Simulation summary

1. Ba4Cu7Si3P13 [R3c]: r²SCAN mass per unit volume 4.84 g/cc, cohesive energy (E_coh) 4.03 eV atom⁻¹